Ge(111) surface with 2/3 ML of F and 1/3 ML of Sb at a strain of +0.7% by VASP (PBE) → reaction energy for surface grafting -0.407 eV per site